Formula	Space group	Theory	Result
Cs2AuHCl6	I4/mmm	r2SCAN+rVV10	shortest H–Cl distance 1.57 Å; shortest Au–Cl distance 2.30 Å; shortest Cs–Cl distance 3.62 Å
Ni2SiP	Pbca	r²SCAN	shortest Ni–P distance 2.22 Å; shortest Ni–Si distance 2.29 Å
Mn2 Ni9 Zn1	No. 123	r²SCAN	first-neighbor distance r(Ni–Ni) 2.49 Å; shortest Ni–Zn distance 2.49 Å; shortest Mn–Ni distance 2.50 Å
Mn23B2C4	Imm2	r²SCAN	shortest Mn–C distance 2.03 Å; shortest Mn–B distance 2.13 Å; first-neighbor distance r(Mn–Mn) 2.34 Å
Al2 Cr1 Li3 O6	No. 12	r2SCAN+U	shortest Al–O distance 1.91 Å; shortest Cr–O distance 1.98 Å; shortest Li–O distance 2.07 Å
C5H5N3O4	No. 14	r2SCAN+rVV10	shortest H–N distance 1.03 Å; shortest C–H distance 1.08 Å; shortest C–O distance 1.22 Å; shortest O–N distance 1.23 Å; shortest C–N distance 1.33 Å; first-neighbor distance r(C–C) 1.37 Å
Fe1 Na4 O3	No. 14	r2SCAN+U	shortest Fe–O distance 1.87 Å; shortest Na–O distance 2.20 Å
Ba4 Hf1 Ir3 O12	No. 166	r²SCAN	shortest Ir–O distance 2.00 Å; shortest Hf–O distance 2.06 Å; shortest Ba–O distance 2.83 Å